{"formula": "TiSi", "case": "(100) film, about 7 Å thick, with Hf for the outermost Ti", "xc": "LDA", "work function Φ [eV]": 3.9}
{"formula": "(010)-oriented orthorhombic NiYC2 surface", "sg": "#38", "case": "9.0 Å thick film", "xc": "PBEsol", "work function Φ [eV]": 4.4}
{"formula": "(110)-oriented half-Heusler NiLuSb surface", "sg": "#216", "case": "6.6 Å thick film", "xc": "HSE06", "work function Φ [eV]": 3.8}
{"formula": "TiSi2", "case": "slab cut parallel to the (001) plane, thickness of about 11 Å, with substitution of the outermost Ti by Zr", "xc": "LDA", "work function Φ [eV]": 3.6}
{"formula": "(100)-oriented tetragonal ZrSiTe surface", "sg": "#129", "case": "7.4 Å thick film", "xc": "PBE", "work function Φ [eV]": 4.4}
{"formula": "(11-20)-oriented hexagonal WZrN2 surface", "sg": "#187", "case": "5.5 Å thick film", "xc": "PBEsol", "work function Φ [eV]": 3.2}
{"formula": "ZrSeS2", "case": "Ta substituting for Zr (next to 4 S and 4 Se) in a sheet, 1 in 8", "xc": "PBEsol", "remark": "doubtful", "work function Φ [eV]": 5.1}
{"formula": "(110)-oriented tetragonal GaLiNaH2 surface", "sg": "#107", "case": "4.3 Å thick film", "xc": "PBE", "work function Φ [eV]": 3.1}